Calculated properties

Sr2CuPdCl8 (Fmmm); DFT-HSE06 (remark: not the ground state); average volume per atom: 25.6 Å³/atom